compound, system, method, remark, result
monoclinic HfO₂(1̄11) hydroxylated to 2.3 bridged and 2.3 terminal OH groups/nm², "surface O atom (bonded to 2 Hf, and to Hf of the adsorbate; 0.6 Å below the adsorbate-free surface's top heavy atom) beside the adsorbed product of the step O-H* + O-Hf(MeCp)2(OMe)* → (O)2Hf(MeCp)2* + MeOH (earlier: Hf(MeCp)2Me(OMe) binds at O-H and loses Me as CH4), coverage 0.76 per nm²", r²SCAN ΔSCF on r²SCAN+rVV10 geometries, "its lab check passed, but had no case like this; the product may have lower forms", "O 1s core ionization energy (relative to the vacuum level of the surface with no adsorbate, calibrated using one experimental peak) 535.21 eV; O 1s core-level shift with respect to the substrate line 0.01 eV; O 1s initial-state shift vs. the substrate line 0.04 eV; final-state contribution to the O 1s core-level shift relative to the substrate peak -0.03 eV"
"orthorhombic Hf₀.₅Zr₀.₅O₂ thin film between (111)-oriented TiN electrodes, with 5.6 additional oxygen atoms per square nanometer", O atom (bonded to 1 Hf at 2.03 Å and 3 Ti at 2.12 to 2.15 Å; 3.1 Å from the defect's centre; 1.2 Å outside the electrode's outer plane that the polarization points towards) at Al on Hf's site (3.1 Å into the orthorhombic Hf0.5Zr0.5O2 from the electrode's outer plane that the polarization points towards) in a stack, LAK ΔSCF on r²SCAN geometries, atoms' shifts narrowly missed their lab check; one small model of the interface; the oxide has a head-to-head domain wall; the oxide's binding energies are probably too high, "O 1s binding energy relative to the Fermi level, calibrated to one measured line 531.45 eV"
surface-hydroxylated (0001) α-Al₂O₃ (areal density of bridging OH = 15.3 nm⁻²), "O atom (in C5HF6O2, which has no bond to the surface; bonded to C; accepting an H bond from O; one of 2 alike) of reacted hexafluoroacetylacetone (enol) (split into C5HF6O2 (with no bond to the surface) and H (on O)), coverage 0.73 per nm²", HSE06 ΔSCF on r²SCAN+rVV10 geometries, "its lab check passed, but had no case like this; other products may be lower", "O 1s core ionization energy (relative to the vacuum level of the surface with no adsorbate, calibrated using one experimental peak) 535.74 eV; O 1s core-level shift with respect to the substrate line 1.59 eV"
bare (111)-oriented rhodium surface, "O atom (bonded to O, and to 2 Rh of the surface) of intact adsorbed O2, coverage 1.01 per nm²", RPBE ΔSCF on r²SCAN+rVV10 geometries, -, "O 1s binding energy (referenced to the Fermi level, calibrated to one measured line) 531.34 eV"
TiN(111) with a mixed O/OH termination (O:OH = 2:1) filling all sites of the next N layer, "surface O atom (bonded to 3 Ti, and to Si of the adsorbate; 0.1 Å above the adsorbate-free surface's top heavy atom) beside the adsorbed product of the step O-H* + SiMe3(NMe2) → O-SiMe3* + HNMe2, coverage 1.08 per nm²", r²SCAN ΔSCF on r²SCAN+rVV10 geometries, "its lab check passed, but had no case like this; an idealized termination; the product may have lower forms", "O 1s binding energy (referenced to the Fermi level, calibrated to one measured line) 531.62 eV"
OH-terminated α-cristobalite SiO₂(101) bearing 4.9 single Si–OH groups per square nanometer, "surface O atom (bonded to Si, and to Si of the adsorbate; 0.1 Å above the adsorbate-free surface's top heavy atom) beside the adsorbed product of the step O-SiMe2(NMe2)* + H → O-SiMe(NMe2)* + CH4 (earlier: SiMe2(NMe2)2 binds at O-H and loses NMe2 as HNMe2), coverage 0.61 per nm²", HSE06 ΔSCF on r²SCAN+rVV10 geometries, "its lab check passed, but had no case like this; the product may have lower forms", "O 1s core ionization energy (relative to the vacuum level of the surface with no adsorbate, calibrated using one experimental peak) 537.63 eV; O 1s core-level shift with respect to the substrate line -0.32 eV"
"OH- and H-passivated Si(100)-2×1 (one of each per dimer, OH lining one side of the row and H the other)", "O atom (in C5H8O2; bonded to C, and to Si of the surface; accepting an H bond from O) of reacted acetylacetone (enol) (inserted into a surface Si-Si bond), coverage 0.85 per nm²", r²SCAN ΔSCF on r²SCAN+rVV10 geometries, other products may be lower, "O 1s core ionization energy (relative to the vacuum level of the surface with no adsorbate, calibrated using one experimental peak) 536.35 eV"
bare Cu(111), "O atom (bonded to Mo, and to 2 Cu of the surface) of intact adsorbed MoO2Cl2, coverage 1.14 per nm²", RPBE ΔSCF on r²SCAN+rVV10 geometries, "its lab check passed, but had no case like this; partly dissociated, with a bond stretched by over 18%; at best metastable, as a reacted form is lower", "O 1s binding energy (referenced to the Fermi level, calibrated to one measured line) 530.21 eV"